DFT results

Within TPSS, LaFe2Ge2 (I4/mmm, #139) is found to have a mean density of states in a window of roughly ±0.2 eV centred on EF of 0.796 states/eV per atom.
La2VMoN4 (P-6m2) (+3% biaxial strain in the (0001) plane) was studied in GGA-PBEsol, where its calculated band-gap energy equals 0.00 eV.
Sc2Zn2CP2 (P-6m2, #187) (-2.4% (0001) biaxial strain) was studied in GGA-PBE, where its V/N equals 16.5 Å³/atom.
Within PBE+D3(BJ), GaVAs2I2 (Cm) is found to have a V/N of 25.6 Å³/atom.
Within HSE03, PbSc2B2S7 (R32, #155) is found to have a calculated band-gap energy of 2.95 eV.
Within LDA (VWN), α-Y (uniaxially strained by +0.75% along [11-20]) is found to have a calculated band-gap energy of 0.00 eV. Experimentally, unstrained Y (α, P63/mmc) has a band gap of 0 eV (a metal, no gap).
TaNbMo2S8 (Pm) was studied in r2SCAN+D3(BJ), where its mean density of states in a window of roughly ±0.4 eV centred on EF equals 0.463 states/eV per atom.
Within PET-OMat-S (machine-learned potential), Hf2NbTiO8 (P-4m2) is found to have a V/N of 10.9 Å³/atom.